diffusion of the pair of substitutional S and a vacancy on Al sites along the Σ5 (310)[001] symmetric tilt grain boundary in CsCl-type RhAl by r²SCAN (remark: not checked against measurements) -> segregation energy from the same defect in bulk RhAl (negative if bound) -2.60 eV